Computed values

At the rev-vdW-DF2 level, cyclo[C(O)CCHCH2CCHCHCH2]* + * → cyclo[CCCH2CHCHCCH2CH]* + O* over Rh(211) (remark: not checked against measurements) shows a reaction energy with each species adsorbed separately of -0.10 eV.

At the LDA on rescaled PBEsol geometries level, the (5 5 -2) surface plane of Mo (molybdenum) in Im-3m (unreconstructed, vicinal to (110)) (remark: not checked against measurements) shows an E_surf of 3.47 J/m2.

At the HSE06 on r2SCAN geometries level, an O atom (bonded to 1 In, 2 Ga and 1 Zn; to 1 In, 1 Ga and 1 Zn without the defect; 2.39 Å from the defect) at interstitial H (charge -1; as H on metal; nearest metals Ga at 1.7 Å, Zn at 1.7 Å, Ga at 2.5 Å, Zn at 2.7 Å and Ga at 3.0 Å) in amorphous In-Ga-Zn oxide (In:Ga:Zn = 1:2:1) (remark: such values missed their lab check; a learned potential made the glass; usually not the lowest form at this charge; includes a lasting rearrangement of the glass) shows a C_Q (e²qQ/h) of ¹⁷O of -2.62 MHz.

According to r²SCAN, the Mo_In defect in c-indium oxide (in its lowest form at each charge) (remark: the supercell may bias an open shell's anisotropy; not checked against measurements) has a biaxial strain coefficient of the defect formation energy ((001) plane, tensile positive), lowest value over all orientations, charge state +1, Fermi energy at the valence-band edge of 36 meV/%, a biaxial strain coefficient of the defect formation energy ((001) plane, tensile positive), highest value over all orientations, charge state +1, Fermi energy at the valence-band edge of 43 meV/%, a lowest slope of formation energy vs. tensile strain among defect orientations, uniaxial stress along [110], charge +1, Fermi level at the valence band maximum of 2 meV/% and a max. dE_f/dε over orientations (uniaxial stress ∥ [110], tensile ε > 0, q = +1, E_F = E_VBM) of 24 meV/%.

At the scalar-relativistic Hartree-Fock level, an isolated neutral N–P atom pair (lowest electronic state found, spin-unrestricted) (remark: unlike r2SCAN's) shows a number of spin-up minus spin-down electrons with the atoms 0.8 Å apart of 2.

At the r2SCAN+rVV10 level, polar orthorhombic (Pca21) HfO2 with Sn on 6.25% of the cation sites and uncompensated vacancies on 1.56% of the O sites (stress-free, one quasi-random Hf30Sn2O63 cell) shows a volume per cation site of 33.18 Å^3 and a mean anion polar displacement (fluorite reference) of 0.278 Å.

According to r2SCAN+rVV10//rev-vdW-DF2, the NH2 adlayer on the N-terminated ε-TaN(10-11) surface (1.12 nm² cell) (remark: not checked against measurements) has a ΔE_f per adsorbate at 0.9 nm^-2 vs. NH3(g) and H2(g), mean of -2.09 eV, a ΔE_f per adsorbate at 3.6 nm^-2 vs. NH3(g) and H2(g), mean of -2.03 eV, a ΔE_f per adsorbate at 7.1 nm^-2 vs. NH3(g) and H2(g), mean of -1.60 eV, a ΔE_f per adsorbate at 8.9 nm^-2 vs. NH3(g) and H2(g), mean of -1.36 eV, a ΔE_f per adsorbate at 9.8 nm^-2 vs. NH3(g) and H2(g), mean of -1.21 eV and a ΔE_f per adsorbate at 10.7 nm^-2 vs. NH3(g) and H2(g), mean of -1.06 eV.

According to PBEsol, orthorhombic Pca2₁ ZrO2 (stress-free, uniform polarization reversal with oxygen crossing the cation planes, through Pbcm) (remark: the same calculation in r2SCAN+rVV10 missed its lab check; real films switch at far lower fields) has a theoretical intrinsic coercivity from the steepest slope of the polarization-reversal path, forward of 14.4 MV/cm and a homogeneous-switching coercive field from the path's steepest slope, backward of 14.4 MV/cm.

According to PW6B95-D3(BJ)//ωB97X-D3(BJ), the precursor complex in the gas-phase ligand metathesis of MoCl4 with SiH2Cl2 giving MoHCl3 and SiHCl3 (triplet) (remark: not checked against measurements) has a 298 K enthalpy referenced to the isolated reactants of -17.2 kJ mol⁻¹.

According to HSE06-D3(BJ)//r2SCAN+rVV10, the reaction SiH4(g) → SiH3* + H* (dissociative adsorption; SiH3 goes to the Ge atom and H to the Si atom) at the two atoms of one dimer (bare Si and bare Ge) on otherwise hydrogen-covered silicon (001)-(2×1) surface (2.36 nm² cell) (remark: r2SCAN+rVV10 missed its lab check on barriers) has an activation barrier relative to the adsorbed state of 0.32 eV, a TS energy vs. separated reactants of -0.13 eV, a reverse activation barrier E_a(rev) of 2.08 eV and an overall reaction barrier, maximum energy rise from any state to a subsequent state of 0.32 eV.

At the transition-state theory on HSE06-D3(BJ)//r2SCAN+rVV10 level, the reaction O-Si(nPr)Cl2* + H2O → O-Si(nPr)Cl(OH)* + HCl (co-reactant's ligand exchange; following O-H* + Si(nPr)Cl3 → O-Si(nPr)Cl2* + HCl; the grafted Si is bonded to one O of the surface) on OH-covered a-SiO2 with 4.1 OH nm⁻² (1.45 nm² cell) (remark: r2SCAN+rVV10 missed its lab check on barriers; a lower path may exist; one patch of a glass that a learned potential made) shows a decadic logarithm of the rate per available site in 1/s, from the gas phase over the barrier, at 1 Torr and 100 °C of -4.4, a decadic logarithm of the rate per available site in 1/s, from the gas phase over the barrier, at 1 Torr and 200 °C of -3.2, a decadic logarithm of the rate per available site in 1/s, from the gas phase over the barrier, at 1 Torr and 300 °C of -2.4, a decadic logarithm of the rate per available site in 1/s, from the gas phase over the barrier, at 1 Torr and 400 °C of -1.9, a base-10 logarithm of the rate constant (s⁻¹) at 100 °C, with the adsorbed state as the initial state of 0.1 and a base-10 logarithm of the rate constant (s⁻¹) at 200 °C, with the adsorbed state as the initial state of 2.5.

At the ωB97M-V//r2SCAN+rVV10 level, the reaction Y* + 3 F* + 2 Hhfac(g) → Y vacancy + YF(hfac)2(g) + 2 HF(g) at a top Y atom (originally bonded to 8 F) on YF3(010) (1.66 nm² cell) (remark: r2SCAN+rVV10 missed its lab check on which materials etch) shows an energy change of the overall reaction per etched atom of 5.19 eV.

According to transition-state theory on r2SCAN+rVV10, the reaction SiMe3(NMe2) → SiMe3* + NMe2* (SiMe3(NMe2) = (dimethylamino)trimethylsilane) on Ru(0001) surface with a full monolayer of hydrogen adsorbed at fcc sites (1.01 nm² cell, gas at 10 Pa) (remark: this method missed its lab check on sticking probabilities; another reaction may be faster; with estimated vibrations) has a log10(A / s⁻¹) for the reaction from the adsorbed state at 250 °C of 12.1 and a decadic logarithm of the rate coefficient in s⁻¹ for reaction out of the adsorbed state at 250 °C of -10.3.

At the LAK on r2SCAN geometries level, a Zn atom (bonded to 4 O at 1.94 to 2.01 Å) in a-In–Ga–Zn–O with cation ratio In:Ga:Zn = 2:1:1 (defect-free, quenched sample 2) (remark: such values missed their lab check; a learned potential made the glass) shows a C_Q (e²qQ/h) of ⁶⁷Zn of 20.6 MHz.

According to LAK on r2SCAN geometries, a Zn atom (bonded to 4 O; 2.27 Å from the defect) at an O vacancy (charge +2; the missing O was bonded to 2 Ga and 2 Zn; nearest metals Ga at 1.8 Å, Zn at 2.3 Å, Zn at 2.6 Å, Ga at 2.6 Å and Zn at 3.0 Å) in non-crystalline Ga-Zn oxide of metal composition Ga:Zn = 2:1 (remark: such values missed their lab check; a learned potential made the glass; includes a lasting rearrangement of the glass) has a C_Q (e²qQ/h) of ⁶⁷Zn of 35.8 MHz.

According to transition-state theory on r2SCAN+rVV10, the reaction [C2F3O2]* + MoO2Cl2 → Cl* + [C2F3O2]MoO2Cl* at a full inhibitor layer of CF3COOH (bound by CF3COOH → C2O2F3* + ½ H2; 5.6 per nm²), less one molecule per cell, on TiN (100), bare (1.78 nm² cell, gas at 10 Pa) (remark: not checked against measurements; an unconfirmed saddle; the product can fall back, so it assumes a further step that takes 1 s; with estimated vibrations) has a log10 of the net turnover frequency in s⁻¹ at 250 °C, neglecting competing reactions of -25.9, a log10 of the net turnover frequency in s⁻¹ at 400 °C, neglecting competing reactions of -20.3 and a log10 of the net turnover frequency in s⁻¹ at 550 °C, neglecting competing reactions of -19.0.

According to PBE0-D3(BJ)//ωB97X-D3(BJ), the gas-phase ion-pair formation e⁻ + SiH3(CH2tBu) → SiH2(CH2tBu)⁺ + H⁻ + e⁻ (remark: not checked against measurements) has a minimum energy thermochemically required for the reaction at 0 K of 9.87 eV.

At the rev-vdW-DF2 level, conversion of surface-bound cyclo[C(C)CHCHCHCH] to cyclo[C(C)CCHCHCH] by O adatoms, with OH* as co-product, on Ir(211) (remark: this method missed its lab check; the barrier may be too low, as DFT didn't follow the whole path) shows an activation energy relative to the separately adsorbed reactants of 1.63 eV.

At the HSE06 level, an intact O2 molecule in the interstitial space of amorphous In–Ga–Zn oxide (In/Ga/Zn = 10/1/1) (mean over sites beside voids, Fermi level at the conduction band minimum, against O2 gas) (remark: a learned potential made the glass; not checked against measurements, and a related check on crystals missed; without dispersion) shows a formation energy in charge state 0 of 1.25 eV, a formation energy in charge state -1 of 0.92 eV and a formation energy in charge state -2 of 0.53 eV.

According to r²SCAN, Al3Ti (titanium trialuminide) in I4/mmm (D022 structure) (remark: not checked against measurements) has an area-normalized bulk ballistic conductance G_bal/A along [11-1] at 300 K of 0.516 ×10¹⁵ S/m².

At the detailed balance with unit sticking on rev-vdW-DF2 level, the adsorption system AlH3(N(CH3)3) on cobalt (0001) (remark: this method missed its lab check on binding energies) shows a log10 of the desorption rate constant in s⁻¹ at 200 °C of -13.1, a log10 of the desorption rate constant in s⁻¹ at 300 °C of -7.9 and a log10 of the desorption rate constant in s⁻¹ at 400 °C of -4.2.

According to r2SCAN-D4//ωB97X-D3(BJ), an intermediate of the gas-phase reaction Al(CH3CH(CH3)O)(CH3)2 + SiH(OSiH3)3 → Al(Si(OSiH3)3)(CH3)2 + CH3CH(CH3)OH (singlet, whose only reacting bonds are the old Al-O and the new H-O; second reactant: a molecular model of a hydride; surface modeled: silica) (remark: not checked against measurements) has a 298 K enthalpy referenced to the isolated reactants of 78.9 kJ mol⁻¹.

According to optB88-vdW//rev-vdW-DF2, the reaction Al(CH3CH(CH2)CH3)3* + ScI3* → Al(CH3CH(CH2)CH3)3I* + ScI2* on Al/Sc-terminated Al3Sc(111) (remark: the same calculation in rev-vdW-DF2 missed its lab check; no saddle, and the path may rise further; the top lies below the separated reactants or products) has a ΔE_max of the proposed path vs. separately adsorbed reactants of 0.81 eV.

According to r²SCAN, a Ga atom (bonded to 4 O; 3.12 Å from the defect) at an O vacancy holding one H (charge +1; as H on metal; the missing O was bonded to 1 In, 2 Ga and 1 Zn; nearest metals Ga at 1.8 Å, Zn at 2.1 Å, In at 2.3 Å, Ga at 2.3 Å and Ga at 3.4 Å) in amorphous InGaZnO4 (a-InGaZnO4) (remark: such values missed their lab check; a learned potential made the glass) has a ⁷¹Ga quadrupole coupling constant (C_Q) of 18.2 MHz and a quadrupole asymmetry parameter η of 0.43.

According to CCSD(T)//ωB97X-D3(BJ), the gas-phase dissociation InMe(vinyl) → In(vinyl) + CH3 (remark: not checked against measurements) has a bond dissociation energy at 0 K of 1.01 eV.

According to PBEsol on r2SCAN geometries, interstitial Ru in a-SiN:H with 20 at.% H (charge +4, Fermi level at mid-gap, mean over cells' lowest sites) (remark: not checked against measurements; the glass is a bond-switching model; charge or spin leaves the guest in some cells; an electronic state is unsure) has an E_sol vs. bulk Ru of 9.20 eV and a solution energy relative to an isolated Ru atom of 1.44 eV.

At the r2SCAN on r2SCAN+rVV10 geometries level, the reaction Hf-N + H2O → Hf-OH + H-N of one molecule with one Hf-N bond in amorphous Hf2Si2O5N2 (at one 2.17 Å bond picked as typical, with the attacked Hf bonded to 3 N and 5 O, and the leaving N to 1 Si and 3 Hf at angles of 90°, 109° and 125° to the bond) (remark: the same calculation in r2SCAN+rVV10 missed its lab check on reaction energies; a learned potential made the glass; other bonds change too; the search is unsure in glasses with a metal; the attacked bond doesn't fully break) shows a reaction energy ΔE referenced to the isolated molecule and the bare glass, negative if favorable of 0.55 eV.

According to ωB97M-V/SMD//B3LYP-D4, the second TS in the Ga-As bond-breaking reaction of the GaAs model cluster Ga(OH)2(H2O)-AsH2 with OH⁻(aq) (2 further explicit waters, etchant at 1 mol/L, hydrolysis; at this point: H transfer) has a Wiberg bond index (WBI) for the Ga-As bond to the departing group of 0.03, an intrinsic atomic orbital partial charge on the central gallium atom of 1.34 e and a leaving-arsenic IAO charge of -0.44 e.

According to RPBE, NiAl (CsCl prototype), Σ5 (210)[001] symmetric tilt grain boundary, interstitial B (one solute atom per 0.73 nm²) (remark: not checked against measurements) has a solute-induced change in the work of separation per solute atom in the Rice-Wang model, lowest-energy site on either fracture surface (negative = embrittling) of -0.08 eV.

At the r2SCAN-D4/SMD//B3LYP-D4 level, the SiF3-NHSiH3 + NH4⁺/HF2⁻ reaction in water (Si–N cleavage, silicon nitride cluster model) (3 further explicit waters, etchant at 1 mol/L, its parts already together, associative path) (remark: this method missed its lab check; the change with temperature is unreliable; rough, as its top isn't a saddle; ωB97M-V's Si-N barriers are far below those from measured etch rates) shows a log10 k (Eyring, per bond, k in s⁻¹, 80 °C, 1 M preassociated etchant) of 7.4.

According to DD-PBE0, an O vacancy holding one H in amorphous In-Zn oxide (In:Zn = 2:1) (mean over sites, Fermi level at the conduction band minimum, against ½O2 and ½H2) (remark: a learned potential made the glass; not checked against measurements; some of its traps are shallow in r2SCAN, and may ionise in a larger cell) has a formation energy in charge state -1 of 4.32 eV.

According to harmonic transition-state theory on rev-vdW-DF2, the reaction Al(CH3)3Cl* → Al(CH3)2Cl* + CH3* on Al-terminated RuAl(100) (remark: this method missed its lab check on barriers; only an estimate, as no saddle converged) has a base-10 logarithm of the per-site reverse rate constant in s⁻¹ at 300 °C and unit coverages of 7.1.